Simulation summary

crystal, symmetry, system, functional, remark, result
gaseous ZnEt(nPr), -, name: ethyl(propyl)zinc, binary-encounter-Bethe (BEB) theory on G0W0 levels//ωB97X-D3(BJ), not checked against measurements, peak position of the electron-impact ionization cross section 76 eV
cubic diamond (carbon), -, "B–vacancy pair (V_C–B_C), μ_tot(q = -2) = 1 μB, μ_tot(q = -3) = 0 μB", HSE06 hybrid DFT, the pair isn't bound at some charges; an unsure charge correction; such values missed their lab check, "spectral width of the emission at T = 0 K (h⁺ capture, initial q = -3) 0.26 eV"
bare wurtzite ZnO(10-10), -, "ordered monolayer of the amine C12H27N (R-NH2 → RNH2*, R = dodecyl), 4.47 molecules per nm², 3 per cell", rev-vdW-DF2, this kind of calculation missed its lab check; such changes were mostly too negative, "ΔΦ (vacuum level shift, no band bending) -2.62 eV"
amorphous Si:H at 10 at.% H concentration (cell composition H12Si108), -, "reaction Si-H + CH3OH → Si-OCH3 + H2 of one molecule with one Si-H bond, low-product site with a 1.49 Å Si–H bond, target Si bound to 1 H and 3 Si, leaving H bound to 1 Si", r2SCAN on r2SCAN+rVV10 geometries, "barely checked against measurements; a learned potential made the glass; some cells of the glass have a lower form; probably about 0.2 eV too low, to judge by coupled cluster on molecules", E_TS (vs. free gas + empty glass) 1.56 eV
hexagonal molybdenum phosphide, P-6m2, "Cd diffusing by the vacancy mechanism, substitutional on the P site, paired with a P vacancy, chemical potentials limited by the elemental phases or spontaneous vacancy formation, competing compounds neglected", optB86b-vdW on r2SCAN geometries, the same calculation in r2SCAN missed its lab check; diffusion in real samples may be far faster, Q with thermal equilibrium vacancies (Mo-rich limit) 3.52 eV; Q with thermal equilibrium vacancies (P-rich limit) 4.89 eV
rutile titanium dioxide, P42/mnm, "Mo-for-Ti substitution, charge +1, spin 1/2, about Cs symmetry, nucleus: Ti with 6 O at 1.91 to 2.02 Å, 2.99 Å from the atom with the most spin, mean of 2 alike", PBEsol on HSE06 geometries, hardly checked against measurements for such a metal; its structure isn't quite that of the measured centre, "isotropic part of the ⁴⁷Ti hyperfine tensor -8.61 MHz; axial component of the ⁴⁷Ti hyperfine tensor, (A∥ − a_iso)/2 -0.11 MHz"
"SiH3(NiPr2) on Cl-terminated Si0.5Ge0.5(100)-(2×1), with one Cl per dimer atom", -, "adsorbed as the whole molecule, 0.82 per square nanometre", rev-vdW-DF2//r2SCAN+rVV10, "not checked against measurements; one random arrangement of the alloy; at best metastable, as a reacted form is lower in r2SCAN+rVV10", "E_slab+ads − E_slab − E_ads,free -0.40 eV"
one H atom captured in an O vacancy in a-InHfZnO_x (In:Hf:Zn = 3:1:2), -, "H attached to Hf (1.94 Å) and a second Hf (1.97 Å), 2.38 Å from the closest O, charge state q = -1", r2SCAN meta-GGA, a learned potential made the glass; this method's wavenumbers just missed their lab check, highest H vibrational frequency in the harmonic approximation 1795 cm-1; Bader net charge on hydrogen -0.60 e